Computed values

Compound & Space group & System & Theory & Remark & Result \\
\hline
chalcopyrite silver gallium ditelluride & - & Pb incorporated on the Ga sublattice (Pb(Ga)), substituted fraction x = 1/8 & r²SCAN+rVV10 & doubtful & total magnetic moment per cell 0.500 Bohr magnetons; highest spin moment of any atom 0.046 Bohr magnetons \\
Mn2CaSb2 & P-3m1 & neutral Ca-on-Sb antisite (Ca(Sb)), -2.4% biaxial epitaxial strain on (0001) (ordered-phase indexing), 30-atom simulation cell & PBEsol & - & total magnetic moment per cell 0.236 Bohr magnetons; highest spin moment of any atom 3.650 Bohr magnetons \\
GeSi5N8 & Pm & neutral N interstitial (N(i)), cell size N_atoms = 28 & PBE & - & total magnetic moment per cell 1 Bohr magnetons; highest spin moment of any atom 0.330 Bohr magnetons \\
GaTlCo4Mn2 & R-3m & Fe incorporated on the Mn sublattice (Fe(Mn)), substituted fraction x = 1/8 & r²SCAN & - & total magnetic moment per cell 44.38 Bohr magnetons; highest spin moment of any atom 3.267 Bohr magnetons \\
W2Mo2S5Se3 & - & I substituting for Se (site 2 of 3) in a sheet, 11.1% I & r²SCAN & - & total magnetic moment per cell 1 Bohr magnetons; highest spin moment of any atom 0.701 Bohr magnetons \\
4H-SiC & P63mc & N substituting for C (site 2 of 2), 6.25% N & LDA & doubtful & total magnetic moment per cell 0.000 Bohr magnetons; highest spin moment of any atom 0.000 Bohr magnetons \\
SnSb2Te4 & - & Ti incorporated on the Sb sublattice (Ti(Sb)) in a sheet, substituted fraction x = 1/8 & PBEsol & doubtful: the moment doesn't fit the electron count, so bands are partly filled on this k-mesh & total magnetic moment per cell 0.875 Bohr magnetons; highest spin moment of any atom 0.684 Bohr magnetons \\
chromic anhydride (CrO3) & Ama2 & N incorporated on the O sublattice (N(O)) (site 1 of 3), 16.7% N doping & optB88-vdW & - & total magnetic moment per cell 1 Bohr magnetons; highest spin moment of any atom 0.708 Bohr magnetons \\
lead zirconate titanate 50/50 (Pb2ZrTiO6) & I4mm & Al incorporated on the Pb sublattice (Al(Pb)), substituted fraction x = 1/8 & PBE & doubtful: the moment doesn't fit the electron count, so bands are partly filled on this k-mesh & total magnetic moment per cell 0.704 Bohr magnetons; highest spin moment of any atom 0.185 Bohr magnetons \\
zincblende beryllium selenide & - & P incorporated on the Se sublattice (P(Se)), substituted fraction x = 1/27 & PBEsol & doubtful: the moment doesn't fit the electron count, so bands are partly filled on this k-mesh & total magnetic moment per cell 0.722 Bohr magnetons; highest spin moment of any atom 0.090 Bohr magnetons \\
kesterite-type copper zinc tin sulphide & - & neutral Zn monovacancy (V(Zn)), cell size N_atoms = 32 & PBEsol & doubtful: the moment doesn't fit the electron count, so bands are partly filled on this k-mesh & total magnetic moment per cell 0.505 Bohr magnetons; highest spin moment of any atom 0.040 Bohr magnetons \\
CaCH2O3Cl & C2/m & La incorporated on the Ca sublattice (La(Ca)), substituted fraction x = 1/4 & r²SCAN & - & total magnetic moment per cell 0.999 Bohr magnetons; highest spin moment of any atom 0.155 Bohr magnetons \\
K2PtCl4 & P4/mmm & neutral K vacancy, 28-atom cell & BLYP & - & total magnetic moment per cell 1 Bohr magnetons; highest spin moment of any atom 0.151 Bohr magnetons \\
Na2Mn2AsSb & P4mm & neutral Sb vacancy, 24-atom cell & PBEsol+U & doubtful & total magnetic moment per cell 0.023 Bohr magnetons; highest spin moment of any atom 4.310 Bohr magnetons \\
Ga2InN3 & P3m1 & Mn incorporated on the Ga sublattice (Mn(Ga)) (site 3 of 4), substituted fraction x = 1/12 & PBEsol & doubtful: the moment doesn't fit the electron count, so bands are partly filled on this k-mesh & total magnetic moment per cell 3.873 Bohr magnetons; highest spin moment of any atom 3.392 Bohr magnetons \\
MgZnSSe & P3m1 & Sb substituting for Se, 1 in 9 & PBEsol & doubtful: the moment doesn't fit the electron count, so bands are partly filled on this k-mesh & total magnetic moment per cell 0.770 Bohr magnetons; highest spin moment of any atom 0.153 Bohr magnetons \\
HgCdSTe & Pmm2 & Au incorporated on the Cd sublattice (Au(Cd)), +2% equibiaxial strain parallel to (001), a {001} plane of the underlying tetragonal lattice, Au doping level 12.5% & PBEsol & doubtful: the moment doesn't fit the electron count, so bands are partly filled on this k-mesh & total magnetic moment per cell 0.675 Bohr magnetons; highest spin moment of any atom 0.087 Bohr magnetons \\
Zn6Te5Se & P31m & In substituting for Zn (site 3 of 3), 5.56% In & PBEsol & doubtful & total magnetic moment per cell 0.240 Bohr magnetons; highest spin moment of any atom 0.044 Bohr magnetons \\
hafnium titanate (HfTiO4) & P21 & Nb incorporated on the Ti sublattice (Nb(Ti)), 25% Nb doping & r²SCAN & - & total magnetic moment per cell 1 Bohr magnetons; highest spin moment of any atom 0.313 Bohr magnetons \\
Ti2ZrHfO8 & I-4 & neutral Ti monovacancy (V(Ti)) (site 2 of 2), cell size N_atoms = 24 & PBEsol+U & - & total magnetic moment per cell 4 Bohr magnetons; highest spin moment of any atom 0.571 Bohr magnetons \\
ZnCdS2 & P3m1 & Ag incorporated on the Cd sublattice (Ag(Cd)), substituted fraction x = 1/9 & optB88-vdW & doubtful & total magnetic moment per cell 0.483 Bohr magnetons; highest spin moment of any atom 0.087 Bohr magnetons \\
rutile SnO2 & P42/mnm & neutral Sn vacancy, 24-atom cell & PBE & - & total magnetic moment per cell 3.997 Bohr magnetons; highest spin moment of any atom 0.559 Bohr magnetons \\
Ba2ZrPbO6 & I4/m & N substituting for O (4-fold site), 16.7% N & r²SCAN & - & total magnetic moment per cell 1 Bohr magnetons \\
Ti3Zn2O8 & R-3m & neutral Zn-on-Ti antisite (Zn(Ti)), cell size N_atoms = 26 & PBEsol & doubtful: the moment doesn't fit the electron count, so bands are partly filled on this k-mesh & total magnetic moment per cell 1.839 Bohr magnetons; highest spin moment of any atom 0.258 Bohr magnetons \\